With DFT (PBEsol), we obtain for a cobalt-for-magnesium substitution in MgZr₂N₃ (space group Pnma) (1 out of 8) a substitution energy of 2.89 eV. With optB88-vdW, we obtain for a (112̄0) slab of BaLa₂Pt (space group R3̄m) (film 8.4 angstroms in thickness) (remark: doubtful: it includes the strain energy of another functional's geometry) a surface energy of 0.96 J/m². With DFT (r2SCAN), we obtain for a (110) slab of BaIn₃Bi₂ (space group C2/m) (film 10.6 angstroms in thickness) a work function of 3.51 eV. Calculations on Al₂PAs (space group R3̄m) with GFN1-xTB (tight binding) yield an elastic constant C44 of 54.52 GPa and a Poisson's ratio (Hill average) of 0.313. Calculations on the neutral lanthanum vacancy (next to 1 Ag and 1 O) in La₄Ag₂O (space group I4/mmm) (periodic cell with 35 atoms) with DFT (PBEsol) yield a density of states within about 0.4 eV of the Fermi level of 0.925 states/eV per atom. With hybrid DFT (HSE06), we obtain for a neutral zinc-on-copper antisite defect in Cu₂ZnO₄ (space group C2/c) (periodic cell with 28 atoms) a calculated widest gap near the Fermi level of 1.246 eV, a calculated gap between filled and empty levels of 1.246 eV, a net spin moment of the cell of 1 μB and a largest spin moment on one atom of 0.200 μB. With r2SCAN+rVV10, we obtain for a (100) slab of TlSe-type InGaTe₂ (film 8.3 angstroms in thickness) an ionization energy of 5.29 eV. With hybrid DFT (HSE06), we obtain for NaBGeO₄ (space group I4̄) a calculated band gap of 6.53 eV.